Computed values

Q: What does LDA give for the (001) facet of VPd in P4/nmm (d_slab = 11.9 Å)?
A: The work function Φ is 5.00 eV.

Q: What does PET-OMAD-S (machine-learned potential) give for Al₂PAs in R-3m?
A: The elastic stiffness constant C44 is 62.19 GPa and the Poisson's ratio from the Hill-averaged bulk and shear moduli is 0.295.

Q: What does PBEsol give for Rb₂NbO₃F in I4mm?
A: The formation energy from the elements is -2.60 eV atom⁻¹.

Task: estimate the PBEsol result for the point defect P_Ga[0] in GaPOS₃ in P1 (relative to the pure elements, supercell of 36 atoms).
Answer: defect formation energy 2.72 eV

Q: What does LDA give for the point defect As_Ge (next to 6 Os and 3 Sc) in ScOsGe in P-62m (on 1 of 9 sublattice sites) (remark: doubtful: it includes the strain energy of another functional's geometry)?
A: The substitution energy E_sub is 0.22 eV.

Task: estimate the LDA result for the (11-20) facet of Sc₂SbTe in R3m (d_slab = 6.0 Å).
Answer: work function Φ 4.12 eV

Task: estimate the r2SCAN+rVV10 result for the (110) facet of CaAg₂TeSe₄ in Imma (d_slab = 5.7 Å) (remark: doubtful: it includes the strain energy of another functional's geometry).
Answer: γ_surf 0.35 J m-2

Task: estimate the LDA result for TaIr₃ in R-3m.
Answer: near-Fermi-level density of states (DOS, window half-width ≈ 0.4 eV) 0.422 states/eV per atom

Q: What does r²SCAN give for the point defect Va_V[0] (site 1 of 2) in V₂WMoTe₈ in P3m1 (relative to the pure elements, supercell of 48 atoms) (remark: doubtful: it includes the strain energy of another functional's geometry)?
A: The defect formation energy is 2.77 eV.

Task: estimate the LDA result for the point defect Au_Pd[0] in ScPdAuZn in F-43m (relative to the pure elements, supercell of 32 atoms) (remark: doubtful: it includes the strain energy of another functional's geometry).
Answer: defect formation energy 0.09 eV

Task: estimate the PBEsol result for the point defect H_O (site 2 of 4) in SrCaRu₂O₆ in Amm2 (on 1 of 18 sublattice sites).
Answer: substitution energy E_sub 2.87 eV

Task: estimate the r²SCAN result for Mo2WPt6Cu3 in Cmmm.
Answer: mean separation ⟨d⟩ between molybdenum and its 12 closest neighbors 2.749 angstrom

Task: estimate the PBEsol result for the (10-10) facet of Pd₇Cu₄Ga in P-3m1 (d_slab = 7.3 Å) (remark: doubtful).
Answer: near-Fermi-level density of states (DOS, window half-width ≈ 0.2 eV) 0.621 states/eV per atom

Q: What does LDA give for the point defect Va_C[0] (site 1 of 2) in ZrTi₅C₆ in C2/m (relative to the pure elements, supercell of 36 atoms) (remark: doubtful: it includes the strain energy of another functional's geometry)?
A: The defect formation energy is 0.77 eV.

Q: What does r²SCAN give for the (11-20) facet of CsHgInCl₆ in P312 (d_slab = 10.1 Å)?
A: The γ_surf is 0.14 J m-2.

Q: What does r²SCAN give for the (100) facet of BaIrNiAs₂ in I-4m2 (d_slab = 6.0 Å)?
A: The γ_surf is 0.78 J m-2.